Calculated properties

| Formula | System | Method | Remark | E$_{TS}$ relative to the gas-phase reactant [eV] |
|---|---|---|---|---|
| the reaction Ru(EtCp)(dmpd)* → Ru(CH3C(CH)CHC(CH2)CH3)(EtCp)* + H* on Ru(0001) | dmpd: 2,4-dimethylpentadienyl | optB88-vdW//rev-vdW-DF2 | the same calculation in rev-vdW-DF2 missed its lab check | -0.94 |
| SiF$_4$(ads) → SiF$_3$(ads) + F(ads) on the Ir(111) surface | - | RPBE//rev-vdW-DF2 | - | 1.50 |
| AlBr$_3$(ads) → AlBr$_2$(ads) + Br(ads) on the W(110) surface | - | r2SCAN+rVV10//rev-vdW-DF2 | the same calculation in rev-vdW-DF2 missed its lab check | -3.13 |
| surface reaction Al(CH$_3$CH(CH$_2$)CH$_3$)2(Me-amd)(ads) → Al(CH$_3$CH(CH$_2$)CH$_3$)(Me-amd)(ads) + CH$_3$CH(CH$_2$)CH$_3$(ads) on Al/Co-terminated CoAl(110) | Me-amd: N,N'-dimethylacetamidinate | optB88-vdW//rev-vdW-DF2 | the same calculation in rev-vdW-DF2 missed its lab check; the saddle has no imaginary mode on a rigid slab | -1.64 |